First-principles data

crystal	symmetry	functional	result
La6Co2Au	Immm	DFT (r2SCAN)	electrons per atom (filled shells, La 5d) 2.3; band centre from the Fermi level (filled shells, La 5d) -1.48 eV; electrons per atom (filled shells, La 4f) 0.2; band centre from the Fermi level (filled shells, La 4f) -1.26 eV; electrons per atom (filled shells, Co 3d) 7.9; band centre from the Fermi level (filled shells, Co 3d) -1.58 eV
monoclinic In2CrF6	C2/m	r2SCAN+U+rVV10	electrons per atom (filled shells, In 5s) 1.1; band centre from the Fermi level (filled shells, In 5s) -4.04 eV; electrons per atom (filled shells, In 5p) 0.9; band centre from the Fermi level (filled shells, In 5p) -4.08 eV; electrons per atom (filled shells, Cr 3d) 3.9; band centre from the Fermi level (filled shells, Cr 3d) -3.68 eV
orthorhombic SrYAuTe3	Pnma	r2SCAN+rVV10	electrons per atom (filled shells, Y 4d) 1.9; electrons per atom (filled shells, Au 5d) 9.8; band centre from the valence band top (filled shells, Au 5d) -4.43 eV; electrons per atom (filled shells, Te 5s) 1.8; band centre from the valence band top (filled shells, Te 5s) -11.32 eV; electrons per atom (filled shells, Te 5p) 4.8
Sc6PdP2Se3	C2/m	DFT (r2SCAN)	electrons per atom (filled shells, Se 4p) 4.8; band centre from the Fermi level (filled shells, Se 4p) -4.69 eV
triclinic C32H36Cl2N4O4Ru	P-1	r2SCAN+rVV10	electrons per atom (filled shells, N 2p) 3.3; band centre from the valence band top (filled shells, N 2p) -6.00 eV; electrons per atom (filled shells, H 1s) 0.6; band centre from the valence band top (filled shells, H 1s) -6.36 eV; electrons per atom (filled shells, Ru 4d) 6.7; band centre from the valence band top (filled shells, Ru 4d) -1.52 eV
HoCuGe	P63/mmc	DFT (r2SCAN)	electrons per atom (filled shells, Ge 4p) 3.4; band centre from the Fermi level (filled shells, Ge 4p) -2.85 eV
orthorhombic Ba2PtIn	Amm2	DFT (r2SCAN)	electrons per atom (filled shells, Ba 5p) 6.0; band centre from the Fermi level (filled shells, Ba 5p) -14.15 eV; electrons per atom (filled shells, Pt 5d) 9.4; band centre from the Fermi level (filled shells, Pt 5d) -2.69 eV; electrons per atom (filled shells, In 5s) 1.6; band centre from the Fermi level (filled shells, In 5s) -5.37 eV
rhombohedral Na3In3RhO8	R-3m	DFT (r2SCAN)	electrons per atom (filled shells, In 5s) 0.6; band centre from the valence band top (filled shells, In 5s) -5.20 eV; electrons per atom (filled shells, In 5p) 0.7; band centre from the valence band top (filled shells, In 5p) -3.73 eV; electrons per atom (filled shells, Rh 4d) 6.9; band centre from the valence band top (filled shells, Rh 4d) -2.94 eV
InGaSiF6	P3m1	DFT (r2SCAN)	electrons per atom (filled shells, In 5s) 1.9; band centre from the valence band top (filled shells, In 5s) -0.52 eV; electrons per atom (filled shells, In 5p) 0.4; band centre from the valence band top (filled shells, In 5p) -4.23 eV; electrons per atom (filled shells, Ga 4s) 1.8; band centre from the valence band top (filled shells, Ga 4s) -1.60 eV
monoclinic TlMgTiCl6	Cc	r2SCAN+U+rVV10	electrons per atom (filled shells, Tl 6s) 2.0; band centre from the valence band top (filled shells, Tl 6s) -3.70 eV; electrons per atom (filled shells, Tl 6p) 0.7; electrons per atom (filled shells, Ti 3d) 2.4; band centre from the valence band top (filled shells, Ti 3d) -2.50 eV; electrons per atom (filled shells, Cl 3p) 5.6
tetragonal CaNiF4	I4/mcm	r2SCAN+U	electrons per atom (filled shells, Ni 3d) 8.1; band centre from the valence band top (filled shells, Ni 3d) -2.07 eV; electrons per atom (filled shells, F 2p) 5.8; band centre from the valence band top (filled shells, F 2p) -2.69 eV
rhombohedral KLiHg2Br6	R-3	r2SCAN+rVV10	electrons per atom (filled shells, K 3p) 6.0; band centre from the valence band top (filled shells, K 3p) -11.59 eV; electrons per atom (filled shells, Hg 5d) 10; band centre from the valence band top (filled shells, Hg 5d) -5.50 eV; electrons per atom (filled shells, Br 4p) 5.6; band centre from the valence band top (filled shells, Br 4p) -1.14 eV